Calculated properties

Compound	Symmetry	System	Theory	Rigid separation energy (at a rigid opening of 0.25 Å) [J/m²]	Rigid separation energy (at a rigid opening of 0.45 Å) [J/m²]	Rigid separation energy (at a rigid opening of 0.51 Å) [J/m²]	Rigid separation energy (at a rigid opening of 0.65 Å) [J/m²]	Rigid separation energy (at a rigid opening of 0.9 Å) [J/m²]	Rigid separation energy (at a rigid opening of 1.4 Å) [J/m²]
ruthenium metal (Ru)	No. 194	decohesion at a (0001) layer of osmium atoms substituting for ruthenium, Os areal density 3.95 nm⁻², i.e. 1 per 4 in-plane primitive cells, uncharged cell, interlayer spacing 2.13 Å at the cut	DFT-r2SCAN	0.486	1.243	1.484	2.042	2.975	4.387